formula	symmetry	case	method	remark	result
MgV2P2O10	C2/m	neutral P interstitial, 30-atom cell	DFT-PBEsol	-	total spin moment per cell 7 Bohr magnetons
ClH2LiO	Pmma	P_O center, 1/8 substitution	PBEsol+D3(BJ)	-	total spin moment per cell 1 Bohr magnetons; highest spin magnetic moment among all atomic sites 0.702 Bohr magnetons
HgZnSeTe	P-4m2	Au substituting for Zn (next to 4 Se), 1 in 8	vdW-DF2	doubtful	total spin moment per cell 0.006 Bohr magnetons; highest spin magnetic moment among all atomic sites 0.000 Bohr magnetons
Ga8N7P	Cm	neutral Ga vacancy (site 5 of 6), 32-atom cell	DFT-r2SCAN	doubtful: the moment doesn't fit the electron count, so bands are partly filled on this k-mesh	total spin moment per cell 1.653 Bohr magnetons; highest spin magnetic moment among all atomic sites 0.522 Bohr magnetons
tavorite FLiO4PV	-	Ge_P center, 1/4 substitution	r2SCAN+D3(BJ)-ATM	-	total spin moment per cell 7 Bohr magnetons; highest spin magnetic moment among all atomic sites 1.550 Bohr magnetons
Ba3ClInS4	I4/mcm	neutral Cl_S center, 36 atoms/cell	PBEsol+D3	-	total spin moment per cell 1 Bohr magnetons; highest spin magnetic moment among all atomic sites 0.386 Bohr magnetons
Fe3Nb3O11S	P1	distant pair	DFT-HSE06	not the ground state; doubtful: the run may have ended in a false, metastable or unconverged electronic or spin state	total spin moment per cell 28 Bohr magnetons
KBiSTe	R3m	neutral Bi-on-S antisite, 28-atom cell	TASK	-	total spin moment per cell 0.985 Bohr magnetons; highest spin magnetic moment among all atomic sites 0.290 Bohr magnetons